Calculated properties

When a Cl atom (bonded to Ta) of intact adsorbed TaCl5 on hydroxylated monoclinic ZrO2(-111) surface (4.5 bridging OH/nm²) (areal coverage of 0.75 per square nanometer) is calculated with r2SCAN ΔSCF on r2SCAN+rVV10 geometries (remark: its lab check passed, but had no case like this; a bond of the surface opens), the Cl 2p3/2 core ionization energy (relative to the vacuum level of the surface with no adsorbate, calibrated using one experimental peak) is 202.90 eV. We ran LC-ωPBE-D3(BJ)/SMD//B3LYP-D4 on F⁻-induced Si–Ge bond scission in the SiGe model cluster SiH2(OH)-Ge(SiH3)3 in water (explicit solvation by 3 further H2O, 1 mol dm⁻³ etchant, by an associative mechanism) (remark: this method missed its lab check; no saddle was found, so a constrained structure stands in for it; in ωB97M-V/SMD it lies below a neighboring minimum, so is no barrier from that side) and found that its Gibbs free energy of TS2 (Si–Ge bond cleavage) relative to the separated reactants at 25 °C is 35.1 kJ mol⁻¹. We ran r²SCAN on a Zn atom (neighbours O at 1.95, 2.00 and 2.00 Å; H at 1.73 Å; nearest metal Ga at 2.93 Å; 1.73 Å from the defect) at an O vacancy holding one H (charge +1; as H on metal; the missing O was bonded to 1 Ga and 3 Zn; nearest metals Zn at 1.7 Å, Zn at 2.0 Å, Ga at 2.1 Å, Zn at 2.9 Å and Ga at 3.4 Å) in a-Ga-Zn-O (cation ratio Ga:Zn = 1:1) (remark: not checked against measurements; a learned potential made the glass; without the cell's charged background, about 0.2 eV higher per unit of positive charge; with the core hole its sign may differ) and found that its initial-state contribution to the Zn 1s binding energy shift from the average over Zn atoms in the defect-free film is 0.62 eV and its Zn 1s BE shift (initial state only, same atom, defective minus pristine) is 0.46 eV. When an In atom (bonded to 5 O at 2.05 to 2.34 Å) in a-In-Zn-O (cation ratio In:Zn = 5:1) (quenched, defect-free, sample ID 4) is calculated with r2SCAN with semicore states (remark: such values missed their lab check, which had only other elements; a learned potential made the glass), the ¹¹⁵In quadrupole coupling C_Q (eQV_zz/h) is -387 MHz. When Na on Si's site in β-Si3N4 (P63/m) (charge -3) is calculated with HSE06 (partly with r2SCAN force constants) + T-matrix (remark: not checked against measurements; the defect's scattering is probably a little low; a charged defect's resonance can depend on the cell's size; this method makes the pure crystal's conductivity far too high), the lowest resonance frequency in phonon scattering from the phase shifts, including broad resonances is 4.0 THz. When a lanthanum-for-hafnium substitution paired with a gallium-for-hafnium substitution in ordered Hf0.5Zr0.5O2 (Pc) (polar orthorhombic phase, Hf and Zr in alternate (001) planes, charge -2, atom: O with 1 Ga at 1.91 Å, 1 Zr at 2.04 Å and 1 La at 2.30 Å, 1.9 Å from the defect) is calculated with PBEsol ΔSCF on r2SCAN geometries (remark: such values missed their lab check), the oxygen 1s core-electron binding energy minus its value at the same site in the defect-free lattice is -0.46 eV and the ΔEB(O 1s) relative to the perfect-crystal O site average is -0.69 eV. We ran r²SCAN on Ag (Fm-3m) (under [211] uniaxial tensile stress) (remark: past the first instability in r2SCAN) and found that its true stress at 10% tensile strain is 5.80 GPa, its true stress at 12.5% tensile strain is 6.40 GPa, its true stress at 15% tensile strain is 6.70 GPa, its true stress at 17.5% tensile strain is 6.74 GPa and its true stress at 20% tensile strain is 6.60 GPa. When a gallium-for-silicon substitution in RhSi (Pnma) is calculated with r²SCAN, the Bader charge on Ga is 0.57 e, the Ga magnetic moment is 0 μB, the trace of the relaxation volume tensor is 2.2 Å^3, the minimum Ga-Rh distance is 2.46 Å and the minimum Ga-Si distance is 2.67 Å. We ran r2SCAN+rVV10 on a neutral Se atom on Ge's site in Cl-passivated Ge(110) (surface cell area 1.36 nm²) (remark: includes a rearrangement of the surface; includes the strain of a crowded layer) and found that its mean distance from Se in the third atomic layer to its bonded host neighbours is 2.59 Å. When AlTi2C (P63/mmc) (MAX structure, stretched along [0001] with every other stress component held at zero) is calculated with r²SCAN, the true stress at 15% tensile strain is 25.5 GPa, the true stress at 17.5% tensile strain is 26.7 GPa, the true stress at 20% tensile strain is 27.4 GPa, the true stress at 22.5% tensile strain is 27.6 GPa, the true stress at 25% tensile strain is 27.1 GPa and the true stress at 27.5% tensile strain is 26.2 GPa. When an AB-type thermal ALD process for NiAl on Al-terminated NiAl(100) (A = Ni(tmeda)Cl2, B = Al(CH3)3) (doses: 10 Pa for 2 s then 100 Pa for 10 s, with 5 s purges, tmeda: tetramethylethylenediamine) is calculated with a mean-field microkinetic model on rev-vdW-DF2 (worse than guessing on published processes) (remark: this model missed its lab check; growth from the precursor alone may be false; the precursor already loosens a ligand as it lands; the model has no sink for the precursor's carbon, so any that stays limits growth; saturation is unsure, as dense layers rebuild the surface; the cycles deposit an excess of the co-reactant's metal, with solid C favoured; the co-reactant alone keeps depositing its own metal), the net Al deposition per ALD cycle at 400 °C is 3.6 atoms/nm² and the net Ni deposition per ALD cycle at 400 °C is 0.00 atoms/nm². We ran HSE on a threefold-coordinated Si atom with one dangling bond and three Si neighbours, near the interface between Al2O3 and Si(001) (0.5 Å into the Si from interface 2, the lower (001) face of Si against Al2O3, total charge 0, reaction: Si-H + H2O → Si-OH + H2) (remark: one path at one site in one model; the reactants have a lower arrangement; not checked against measurements) and found that its ΔE‡ (forward) is 1.86 eV and its energy of the final state relative to the initial state is -0.28 eV. When a native zinc interstitial paired with a copper-for-zinc substitution in wurtzite ZnO (most favourable atomic arrangement for each defect charge) is calculated with r²SCAN (remark: not checked against measurements), the relaxation volume for q = +1, EF at the VBM is 16.2 Å^3, the defect relaxation volume in charge state +1 at EF = E_CBM is 17.9 Å^3, the biaxial strain coefficient of the formation energy ((001) plane, tensile strain positive) in charge state +1, Fermi energy at the valence-band maximum is -140 meV/%, the strain sensitivity of the defect formation energy under [100] uniaxial tensile stress, signed minimum over orientations (q = +1, Fermi level at VBM) is -42 meV/% and the upper limit over orientations of the formation energy vs. tensile strain slope, uniaxial stress along [100], charge +1, Fermi energy at the valence band edge is -26 meV/%. When a Zn atom (neighbours O at 1.85, 1.87 and 2.02 Å; nearest metal Zn at 2.75 Å; 2.18 Å from the defect) at an O vacancy (charge +2; the missing O was bonded to 3 Zn; nearest metals Zn at 2.1 Å, Zn at 2.2 Å, Zn at 2.8 Å, Zn at 2.8 Å and Zn at 3.2 Å) in a-In-Zn-O (cation ratio In:Zn = 1:2) is calculated with LAK on r2SCAN geometries (remark: such values missed their lab check; a learned potential made the glass; the sign means little, as η is near 1), the ⁶⁷Zn NMR quadrupolar coupling parameter C_Q is 44.0 MHz and the asymmetry ηQ of the quadrupole coupling tensor is 0.85. We ran HSE06 on r2SCAN geometries on an O atom (bonded to 3 In; 2.83 Å from the defect) at interstitial H (charge -1; as H on metal; nearest metals Zn at 1.9 Å, In at 2.0 Å, Zn at 2.1 Å, Zn at 2.8 Å and In at 3.3 Å) in a-In-Zn-O (cation ratio In:Zn = 2:1) (remark: such values missed their lab check; a learned potential made the glass; usually not the lowest form at this charge) and found that its ¹⁷O quadrupolar coupling constant C_Q is 3.84 MHz. When the reaction HfH(NH2)CpCl2* → HfHCpCl2* + NH2* on Hf/N-terminated HfN(100) is calculated with rev-vdW-DF2, the breaking Hf-N bond distance at the TS is 3.00 Å, the ν_imag of the transition state (magnitude, slab frozen) is 201 cm⁻¹, the transition-state net Bader charge of the adsorbate is -1.19 e and the ZPVE correction to the forward barrier height is -0.02 eV.